Simulation summary

Compound; Symmetry; System; Functional; Result
monoclinic TaVSi6C8; #6; +3% uniaxial strain along [100], other dimensions held; PBEsol+DMFT; "maximum PM-phase persistent d-shell moment 0.439 μB; largest instantaneous d-shell moment m_inst 1.742 μB; quasiparticle mass enhancement 1.222"
monoclinic Y6ScInN8; #10; +1.6% uniaxial strain along [100], other dimensions held; PET-OMat-S (machine-learned potential); "strain energy 3.278 meV per atom; uniaxial tensile stress (negative in compression) 4.585 GPa"
monoclinic Ba2SrTi3O9; #8; -; vdW-DF-C09; E_form -3.53 eV atom⁻¹
trigonal AlBNAs; #156; on the lattice of AlBNP; rVV10; electronic DOS in a window of about ±0.4 eV centered on the Fermi energy 0.209 states/eV per atom
rhombohedral W4Cr9; #166; -2.4% biaxial strain in the (0001) plane; DFT-PBEsol; "electronic DOS in a window of about ±0.4 eV centered on the Fermi energy 1.089 states/eV per atom; strain energy 24.99 meV per atom; ⟨σ∥⟩ (tension positive) -13.54 GPa"
hexagonal iron(II) telluride (FeTe); #194; -; DFT-r2SCAN; net magnetization 1.40 Bohr magnetons per atom
trigonal BaRhTeO6; #149; -; DFT-PBEsol; E_form -1.57 eV atom⁻¹
orthorhombic Au2GaSb2; #36; -; HSEsol; electronic DOS in a window of about ±0.2 eV centered on the Fermi energy 0.340 states/eV per atom